Computed values

DFT-r2SCAN run on Cs2LaReO6 (cesium lanthanum rhenium oxide) (#225) finished: magnetic moment = 0.00 Bohr magnetons per atom